crystal & symmetry & case & method & remark & result \\
\hline
a-InGaZnO (In:Ga:Zn = 1:2:1) & - & O atom (neighbours Ga at 1.88 Å (which has 3 O), Zn at 1.89 Å (4 O), In at 2.12 Å (5 O); 3.48 Å from the defect) at an O vacancy holding one H (charge -1; as H on metal; the missing O was bonded to 1 In and 2 Ga; nearest metals Ga at 1.7 Å, Ga at 2.1 Å, Ga at 2.5 Å, In at 3.2 Å and In at 3.4 Å) & LAK ΔSCF on r²SCAN geometries & not checked against measurements; a learned potential made the glass; metals trap two of the electrons, and in HSE06 such forms are almost never as stable as charge +1; includes a lasting rearrangement of the glass; without the cell's charged background, about 0.2 eV higher per unit of positive charge & O 1s core-level shift (CLS) from the mean O binding energy in the pristine film -0.96 eV \\
SnF$_4$(001) surface & - & reaction Sn* + 4 F* + 4 Htfac(g) → Sn vacancy + Sn(tfac)4(g) + 4 HF(g) (tfac = trifluoroacetylacetonate) at a top Sn atom (originally bonded to 6 F), simulation cell with a 1.65 nm² cross-section parallel to the surface & r²SCAN+rVV10 & this method missed its lab check on which materials etch & net reaction energy per atom removed 4.42 eV \\
ruthenium aluminide & Pm$\bar{3}$m & C_i-N_i defect pair, CsCl type structure, 108-site supercell, 3.61 Å apart, sharing 1 host neighbour, C beside 2 Al and 4 Ru, N beside 2 Al and 4 Ru & r2SCAN meta-GGA & - & change in relaxation volume upon pair formation 0.0 Å^3; maximum host-atom displacement 0.44 angstrom; C Bader charge -1.53 e; closest C-Al contact 1.93 angstrom; N Bader charge -1.70 e; closest N-Al contact 1.82 angstrom \\
attack of F⁻(aq) that cleaves the Ge–O linkage in GeF$_3$–OSi(OH)$_3$ (a molecular model of germanium silicate) & - & microsolvated by 3 extra waters, 1 mol/L etchant, associative route & ωB97M-V/SMD//B3LYP-D4 & this method missed its lab check & gas-phase ΔE$_{el}$ part of the activation Gibbs energy at 25 °C -8.5 kJ/mol; continuum solvation contribution to ΔG‡ at 25 °C 51.8 kJ/mol; ΔZPE‡ at 25 °C -3.8 kJ/mol; ΔH‡_thermal (25 °C, excl. ZPE) 0.3 kJ/mol; -TΔS term in the Gibbs free energy barrier at 25 °C -1.8 kJ/mol \\
the reaction Ru(acac)2(CO)2* → Ru(CH3C(O)CHC(CH2)O)(acac)(CO)2* + H* on Ru(10-15) precovered with 10.6 B per nm² & - & 1.69 nm² cell, acac: acetylacetonate & r²SCAN+rVV10//rev-vdW-DF2 & the same calculation in rev-vdW-DF2 missed its lab check on clean surfaces' barriers; the search may have missed a lower arrangement of the layer; the clean surface was searched harder than the layer; it binds differently on the clean surface & difference in gas-referenced transition-state energy between the covered and clean surfaces (covered − clean) 1.02 eV \\
platinum & Fm$\bar{3}$m & substitutional Hf on the Pt site at the 1/2⟨110⟩ 60° dislocation, b = 1/2⟨110⟩, ξ ∥ ⟨110⟩, (111) glide plane, defect repeated periodically every 8.3 Å along the line & DFT (PBEsol) & - & nearest-neighbor distance of Hf at the dislocation core 2.71 angstrom; Löwdin Q(Hf), core site 0.08 e; distance of the lowest-energy site from the dislocation core centre 4.8 angstrom; Voronoi excess volume of its most favourable core site before segregation 2.7 % \\
amorphous In-Zn oxide (In:Zn = 5:1) & - & O atom (bonded to 4 In; 3.07 Å from the defect) at interstitial H (charge -1; as H on metal; nearest metals In at 1.9 Å, In at 2.0 Å, Zn at 2.7 Å, In at 3.2 Å and In at 3.4 Å) & r2SCAN meta-GGA & not checked against measurements; a learned potential made the glass; usually not the lowest form at this charge; without the cell's charged background, about 0.2 eV higher per unit of positive charge; with the core hole its sign may differ & initial-state O 1s binding energy relative to the average for oxygen in the defect-free film -0.09 eV; change in the atom's initial-state O 1s binding energy on introducing the defect -0.10 eV \\
reaction Hf(CH3O)(MeCp)2(NH)* → Hf(MeCp)2(NH)* + CH3O* on Hf/N-terminated HfN(100) & - & - & optB88-vdW//rev-vdW-DF2 & the same calculation in rev-vdW-DF2 missed its lab check; the barrier may be too low, as DFT didn't follow the whole path & barrier height from the adsorbed reactant to the transition state 1.30 eV \\
GeSe in non-crystalline form & - & reaction Ge-Ge + H2O → Ge-OH + H-Ge of one molecule with one Ge-Ge bond, lowest-lying among such bonds considered & r²SCAN+rVV10 & this method missed its lab check on reaction energies; a learned potential made the glass & ΔE$_{rxn}$ (vs. free molecule + empty glass, negative = favourable) 0.12 eV \\
zinc-blende gallium(III) arsenide & F$\bar{4}$3m & Cu$_\text{Ga}$–V$_\text{As}$ pair, charge +1, atom: Ga with 3 As at 2.39 to 2.40 Å, 3.0 Å from the defect & r²SCAN ΔSCF & such values missed their lab check, which had only other elements; one k-point can split like atoms by about 0.3 eV & initial-state term of ΔE$_B$(Ga 2p) (defective minus perfect crystal) 0.87 eV \\
wurtzite gallium(III) nitride & - & Mg$_\text{Ga}$–Zn$_\text{Ga}$ pair, charge 0, spin 1, about Cs symmetry, nucleus: Ga with 4 N at 1.92 to 1.95 Å, 1.92 Å from the atom with the most spin, mean of 2 alike & r²SCAN on HSE06 geometries & probably depends on the cell's size & e²qQ/h for ⁶⁹Ga 5.08 MHz; atomic spin population (Voronoi partitioning) -0.005 electrons \\
AlN(0001) with 75% F coverage relative to the top-layer Al sites & - & O atom (bonded to H and C, and to Al of the surface; donating an H bond to F) of intact adsorbed acetic acid, at a coverage of 1.00/nm² & r²SCAN on r²SCAN+rVV10 geometries & the slab has an unscreened polarization field; a bond of the surface opens & Bader effective charge of oxygen in the ground state -1.34 e; final-state Bader charge of O, including the core-hole charge -0.82 e; screening electrons gained by the adsorbate with the core hole (Bader count, which overstates charge transfer) 0.19 \\